| Compound | Space group | Case | Method | Result |
|---|---|---|---|---|
| AgCuCdGeSe4 | I-4 | Ag vacancy | HSE06 | (−/0) CTL above the VBM 0.05 eV; (−/0) CTL below the CBM 0.76 eV |
| Sr(SCN)2 | C2/c | S on N's site | HSE06 | (3−/2−) CTL above the VBM 4.97 eV; (3−/2−) CTL below the CBM 0.04 eV |